First-principles data

* amorphous HfO2 with 6.7×10¹⁴ OH/cm², reaction MoO2Cl2 → MoO2Cl* + Cl* at a full inhibitor layer of acetylacetone (enol) (bound by Hacac + OH* → C5H7O2* + H2O; 3.3 per nm²), less one molecule per cell,, 1.19 nm² cell, gas at 10 Pa: transition-state theory on rev-vdW-DF2//r²SCAN+rVV10 (remark: not checked against measurements; from a constrained structure, not a true saddle; one patch of a glass that a learned potential made; the inhibitors move aside, over an unknown barrier; the top may be a constrained point on the way into the layer; the top of the way in, as none of the reaction's own was located; with estimated vibrations) log10 of the rate constant of the reaction from the adsorbed state in s⁻¹ (400 °C) 5.7